Simulation summary

Formula, Symmetry, Method, Remark, Result
Cr3Ni, Cmmm, SevenNet-0 (machine-learned potential), doubtful: it relaxed to a cell whose proportions differ from the given one's by over 8%, lowest optical phonon at the zone centre (negative if imaginary) 71.12 cm⁻¹
Ni2SnBi, "P3m1, no. 156", SevenNet-l3i5 (machine-learned potential), without LO-TO splitting, highest zone-center phonon frequency 249 cm-1
C16H12Te2, "P21/c, no. 14", r2SCAN+D3(BJ), -, hole mass (harmonic mean over directions) 2.803 m_e
AgGaClBr3, "P1, no. 1", r2SCAN meta-GGA, -, elastic Debye temperature 98.64 K
In2ZrSe3, "P21/m, no. 11", DFT (PBEsol), doubtful: it includes the strain energy of another functional's geometry, formation energy -0.80 eV/atom
Ca4Al4P4CN3, "I4mm, no. 107", SevenNet-l3i5 (machine-learned potential), -, lowest optical phonon at the zone centre (negative if imaginary) -110.8 cm⁻¹
RhSeSO8, "Cm, no. 8", DFT-LDA, -, net magnetic moment 0.09 μB/atom
TaIr, "P4/nmm, no. 129", HSE06 hybrid DFT, -, calculated band gap 0.00 eV